1. non-crystalline SiBCN with 8 atom % H (represented by Si28B24N54C8H10), reaction Si-N + HF → Si-F + H-N of one molecule with one Si-N bond, at one 1.86 Å bond picked for a low transition state, with the attacked Si bonded to 3 N and 1 C, and the leaving N to 3 Si at angles of 107° and 119° to the bond, at the transition state: r2SCAN+rVV10 (remark: the glass is a bond-switching model; the attacked bond doesn't fully break) partial charge of the attacked silicon from Bader analysis 2.89 e, AIM charge on the departing nitrogen atom -2.13 e, Bader charge of the molecule-derived F -0.80 e, Bader charge on the transferred H atom 0.61 e
2. organosilicate glass (SiCOH) with two methyl groups to three Si (modelled as Si27C18O45H54), reaction Si-CH3 + H2S → Si-SH + CH4 of one molecule with one Si-CH3 bond, at one 1.84 Å bond picked for a low product, with the attacked Si bonded to 3 O and 1 C, and the leaving C to 3 H and 1 Si at angles of 110°, 111° and 111° to the bond, at the transition state: r2SCAN+rVV10 (remark: the glass is a bond-switching model) partial charge of the attacked silicon from Bader analysis 3.15 e, AIM charge on the departing carbon atom -0.60 e, Bader charge of the molecule-derived S -0.49 e, Bader charge on the transferred H atom 0.16 e
3. borophosphosilicate glass with three B and two P to 14 Si (modelled as Si28B6P4O75), reaction Si-O + H2 → Si-H + H-O of one molecule with one Si-O bond, at one 1.62 Å bond picked as typical, with the attacked Si bonded to 4 O, and the leaving O to 2 Si at an angle of 143° to the bond, with the molecule beside it, before it reacts: r2SCAN+rVV10 (remark: the glass is a bond-switching model) partial charge of the attacked silicon from Bader analysis 3.27 e, AIM charge on the departing oxygen atom -1.63 e, atoms-in-molecules (AIM) net charge of the molecule's attacking hydrogen 0.01 e, Bader charge on the transferred H atom 0.00 e
4. hydrogenated a-SiCN containing 39 atom % H (Si36N22C28H54 supercell), reaction Si-H + H2 → Si-H + H2 of one molecule with one Si-H bond, at one 1.48 Å bond picked as typical, with the attacked Si bonded to 1 H, 1 N and 2 C, and the leaving H to 1 Si, before the molecule comes: r2SCAN+rVV10 (remark: the glass is a bond-switching model) partial charge of the attacked silicon from Bader analysis 2.81 e, AIM charge on the departing hydrogen atom -0.67 e
5. hydrogenated amorphous silicon carbide (SiC:H) with 42% H (modelled as Si40C44H60), reaction Si-CH3 + H2 → Si-H + CH4 of one molecule with one Si-CH3 bond, at one 1.88 Å bond picked for a low transition state and for a low product, with the attacked Si bonded to 2 C and 2 Si, and the leaving C to 3 H and 1 Si at angles of 108°, 109° and 114° to the bond, in the product: r2SCAN+rVV10 (remark: the glass is a bond-switching model) partial charge of the attacked silicon from Bader analysis 1.37 e, atoms-in-molecules (AIM) net charge of the molecule's attacking hydrogen -0.65 e
6. a-Si2N2O, reaction Si-O + HF → Si-F + H-O of one molecule with one Si-O bond, saddle-point configuration for one bond chosen for a low-lying TS, originally 1.63 Å long, with target Si attached to 3 O and 1 N and departing O to 2 Si at 120° relative to the bond: r2SCAN+rVV10 (remark: a learned potential made the glass; the attacked bond doesn't fully break) partial charge of the attacked silicon from Bader analysis 3.20 e, AIM charge on the departing oxygen atom -1.59 e, Bader charge of the molecule-derived F -0.79 e, Bader charge on the transferred H atom 0.71 e
7. amorphous organosilicate dielectric (SiCOH) with a CH2 bridge fraction of 0.25 (model composition Si32C16O48H32), reaction Si-O + HBr → Si-Br + H-O of one molecule with one Si-O bond, at one 1.62 Å bond picked for a low product, with the attacked Si bonded to 4 O, and the leaving O to 2 Si at an angle of 131° to the bond, before the molecule comes: r2SCAN+rVV10 (remark: the glass is a bond-switching model) partial charge of the attacked silicon from Bader analysis 3.27 e, AIM charge on the departing oxygen atom -1.64 e
8. amorphous SiOₓ with x = 1.5 (modelled as Si44O66), reaction Si-Si + NH3 → Si-NH2 + H-Si of one molecule with one Si-Si bond, at one 2.42 Å bond picked for a low transition state, with the attacked Si bonded to 2 O and 2 Si, and the leaving Si to 2 O and 2 Si at angles of 102°, 111° and 117° to the bond, at the transition state: r2SCAN+rVV10 (remark: the glass is a bond-switching model) partial charge of the attacked silicon from Bader analysis 2.10 e, AIM charge on the departing silicon atom 1.53 e, Bader charge of the molecule-derived N -1.53 e, Bader charge on the transferred H atom 0.33 e
9. amorphous hydrogenated silicon with 10 at.% hydrogen content (simulated as H12Si108), reaction Si-H + HF → Si-F + H2 of one molecule with one Si-H bond, at one 1.49 Å bond picked for a low transition state, with the attacked Si bonded to H at 1.49, H at 1.49, Si at 2.30 and Si at 2.30 Å, and the leaving H to Si at 1.49 Å, the 2nd of 2 such, in the product: r2SCAN+rVV10 (remark: a learned potential made the glass) partial charge of the attacked silicon from Bader analysis 1.22 e, Bader charge of the molecule-derived F -0.90 e
10. amorphous SiO2 of low density, reaction Si-O + HF → Si-F + H-O of one molecule with one Si-O bond, at one 1.61 Å bond picked as typical, with the attacked Si bonded to 4 O, and the leaving O to 2 Si at an angle of 146° to the bond, in the product: r2SCAN+rVV10 (remark: the glass is a bond-switching model; the attacked bond doesn't fully break) partial charge of the attacked silicon from Bader analysis 3.28 e, AIM charge on the departing oxygen atom -1.48 e, Bader charge of the molecule-derived F -0.85 e, Bader charge on the transferred H atom 0.68 e
11. amorphous SiO2 with one OH group to six Si (modelled as Si36O75H6), reaction Si-OH + HF → Si-F + H2O of one molecule with one Si-OH bond, at one 1.6 Å bond picked for a low product, with the attacked Si bonded to 4 O, and the leaving O to 1 H and 1 Si at an angle of 118° to the bond, with the molecule beside it, before it reacts: r2SCAN+rVV10 (remark: the glass is a bond-switching model) partial charge of the attacked silicon from Bader analysis 3.26 e, AIM charge on the departing oxygen atom -1.47 e, Bader charge of the molecule-derived F -0.79 e, Bader charge on the transferred H atom 0.76 e
12. amorphous SiN:H containing 20 at.% hydrogen (modeled as Si44N62H26), reaction Si-H + NH3 → Si-NH2 + H2 of one molecule with one Si-H bond, at one 1.48 Å bond picked as typical, with the attacked Si bonded to H at 1.48, N at 1.73, N at 1.74 and N at 1.81 Å, and the leaving H to 1 Si, at the transition state: r2SCAN+rVV10 (remark: the glass is a bond-switching model) partial charge of the attacked silicon from Bader analysis 3.07 e, AIM charge on the departing hydrogen atom -0.58 e, Bader charge of the molecule-derived N -1.49 e, Bader charge on the transferred H atom 0.44 e
13. amorphous SiOC (9 at.% C, no H, modeled as Si42C10O64), reaction Si-O + H2 → Si-H + H-O of one molecule with one Si-O bond, at one 1.68 Å bond picked for a low product, with the attacked Si bonded to 3 O and 1 C, and the leaving O to 2 Si at an angle of 125° to the bond, in the product: r2SCAN+rVV10 (remark: the glass is a bond-switching model) partial charge of the attacked silicon from Bader analysis 3.00 e, AIM charge on the departing oxygen atom -1.45 e, atoms-in-molecules (AIM) net charge of the molecule's attacking hydrogen -0.65 e, Bader charge on the transferred H atom 0.64 e
14. amorphous fluorinated silicon oxide (SiOF) with 7 at.% fluorine (simulation cell Si36F8O68), reaction Si-O + HCl → Si-Cl + H-O of one molecule with one Si-O bond, transition state of the reaction at one 1.63 Å bond chosen for a low-energy saddle point, where the Si under attack has 4 O neighbours and the leaving O has 2 Si, its other bond lying at 132° to this one: r2SCAN+rVV10 (remark: the glass is a bond-switching model; the highest of 2 saddles) partial charge of the attacked silicon from Bader analysis 3.19 e, AIM charge on the departing oxygen atom -1.50 e, Bader charge of the molecule-derived Cl -0.75 e, Bader charge on the transferred H atom 0.69 e
15. hydrogenated amorphous silicon carbonitride (SiCN:H) with 21% H (modelled as Si46N32C26H28), reaction Si-C + HF → Si-F + H-C of one molecule with one Si-C bond, at one 1.91 Å bond picked for a low product, with the attacked Si bonded to 2 N and 2 C, and the leaving C to 1 H and 3 Si at angles of 84°, 114° and 122° to the bond, before the molecule comes: r2SCAN+rVV10 (remark: the glass is a bond-switching model) partial charge of the attacked silicon from Bader analysis 2.94 e, AIM charge on the departing carbon atom -2.09 e
16. amorphous carbon-doped silicon oxide (SiCOH) with a methyl/Si molar ratio of one third (represented by Si30C10O55H30), reaction Si-CH3 + HF → Si-F + CH4 of one molecule with one Si-CH3 bond, transition structure for one typical scissile bond (originally 1.84 Å), attack at Si bearing 3 O and 1 C, leaving-group C attached to 3 H and 1 Si at 111°, 111° and 111° to the intact bond: r2SCAN+rVV10 (remark: the glass is a bond-switching model) partial charge of the attacked silicon from Bader analysis 3.21 e, AIM charge on the departing carbon atom -0.68 e, Bader charge of the molecule-derived F -0.79 e, Bader charge on the transferred H atom 0.47 e
17. amorphous Si40O70 cell representing SiOₓ at x = 1.75, reaction Si-Si + HF → Si-F + H-Si of one molecule with one Si-Si bond, at one 2.37 Å bond picked for a low transition state, with the attacked Si bonded to 3 O and 1 Si, and the leaving Si to 3 O and 1 Si at angles of 107°, 110° and 112° to the bond, before the molecule comes: r2SCAN+rVV10 (remark: the glass is a bond-switching model) partial charge of the attacked silicon from Bader analysis 2.45 e, AIM charge on the departing silicon atom 2.54 e
18. a-Si3N4, reaction Si-N + NH3 → Si-NH2 + H-N of one molecule with one Si-N bond, at one 1.65 Å bond picked for a low transition state and for a low product, with the attacked Si bonded to 4 N, and the leaving N to 3 Si at angles of 118° and 132° to the bond, in the product: r2SCAN+rVV10 (remark: a learned potential made the glass; the attacked bond doesn't fully break) partial charge of the attacked silicon from Bader analysis 3.10 e, AIM charge on the departing nitrogen atom -2.04 e, Bader charge of the molecule-derived N -1.66 e, Bader charge on the transferred H atom 0.42 e
19. phosphosilicate glass with one P to eight Si (modelled as Si32P4O74), reaction Si-O + HF → Si-F + H-O of one molecule with one Si-O bond, at one 1.62 Å bond picked as typical, with the attacked Si bonded to 4 O, and the leaving O to 2 Si at an angle of 148° to the bond, before the molecule comes: r2SCAN+rVV10 (remark: the glass is a bond-switching model) partial charge of the attacked silicon from Bader analysis 3.28 e, AIM charge on the departing oxygen atom -1.64 e
20. amorphous Si52N56H16 (a model of Si-rich SiN:H at 13 at.% H concentration), reaction Si-N + H2 → Si-H + H-N of one molecule with one Si-N bond, in the product formed at one 1.85 Å bond chosen for its low-lying saddle point, between the attacked Si (bonded to 4 N) and the leaving N (bonded to 3 Si, at 110° and 131° to the bond): r2SCAN+rVV10 (remark: the glass is a bond-switching model) partial charge of the attacked silicon from Bader analysis 3.01 e, AIM charge on the departing nitrogen atom -2.00 e, atoms-in-molecules (AIM) net charge of the molecule's attacking hydrogen -0.70 e, Bader charge on the transferred H atom 0.45 e
21. Si22C22O33H66 supercell representing low-k OSG (SiCOH) with one terminal methyl per Si, reaction Si-CH3 + NH3 → Si-NH2 + CH4 of one molecule with one Si-CH3 bond, one representative bond, no molecule present yet, d(Si–C) = 1.83 Å, attacked Si bound to 3 O + 1 C, leaving C to 3 H + 1 Si, angles to the bond at C = 110°, 111°, 111°: r2SCAN+rVV10 (remark: the glass is a bond-switching model) partial charge of the attacked silicon from Bader analysis 3.15 e, AIM charge on the departing carbon atom -0.80 e
22. a-Si4O5N2, reaction Si-O + H2O → Si-OH + H-O of one molecule with one Si-O bond, at one 1.62 Å bond picked as typical, with the attacked Si bonded to 3 O and 1 N, and the leaving O to 2 Si at an angle of 124° to the bond, before the molecule comes: r2SCAN+rVV10 (remark: a learned potential made the glass) partial charge of the attacked silicon from Bader analysis 3.23 e, AIM charge on the departing oxygen atom -1.63 e
23. amorphous Hf2Si2O5N2, reaction Si-O + HF → Si-F + H-O of one molecule with one Si-O bond, at one 1.59 Å bond picked as typical, with the attacked Si bonded to 2 O and 2 N, and the leaving O to 1 Si and 1 Hf at an angle of 171° to the bond, with the molecule beside it, before it reacts: r2SCAN+rVV10 (remark: a learned potential made the glass; other bonds change too) partial charge of the attacked silicon from Bader analysis 3.18 e, AIM charge on the departing oxygen atom -1.51 e, Bader charge of the molecule-derived F -0.81 e, Bader charge on the transferred H atom 0.78 e
24. B-doped silica glass with B/Si = 4/15 (simulated as Si30B8O72), reaction Si-O + HF → Si-F + H-O of one molecule with one Si-O bond, transition state of the reaction at one 1.63 Å bond chosen for a low-energy saddle point, where the Si under attack has 4 O neighbours and the leaving O has 2 Si, its other bond lying at 133° to this one: r2SCAN+rVV10 (remark: the glass is a bond-switching model) partial charge of the attacked silicon from Bader analysis 3.26 e, AIM charge on the departing oxygen atom -1.56 e, Bader charge of the molecule-derived F -0.81 e, Bader charge on the transferred H atom 0.69 e
25. non-crystalline SiOCN with 11 atom % H (represented by Si40O40N18C10H14), reaction Si-N + NH3 → Si-NH2 + H-N of one molecule with one Si-N bond, at one 1.77 Å bond picked as typical, with the attacked Si bonded to 1 O, 2 N and 1 C, and the leaving N to 3 Si at angles of 107° and 122° to the bond, with the molecule beside it, before it reacts: r2SCAN+rVV10 (remark: the glass is a bond-switching model; other bonds change too) partial charge of the attacked silicon from Bader analysis 3.03 e, AIM charge on the departing nitrogen atom -2.29 e, Bader charge of the molecule-derived N -1.46 e, Bader charge on the transferred H atom 0.51 e